At the DFT (PBEsol) level, elemental bismuth-I (remark: doubtful) shows an electronic DOS in a window of about ±0.4 eV centered on the Fermi energy of 0.193 states/eV per atom.
According to DFT (LDA), the tin zinc oxide Sn7ZnO8 [Pmm2, #25] (-1.5% (001) biaxial strain) has a calculated Eg of 0.5 eV.